DFT results

| Compound | Symmetry | System | Functional | Mean distance to the nearest neighbour [Å] | Distance between the film's outermost nuclei [Å] | Shortest distance between two atoms [Å] |
|---|---|---|---|---|---|---|
| Ga3NAs2 (100) | I-4m2, no. 119 | 7.6 Å film | PBE | 2.207 | 6.403 | 1.934 |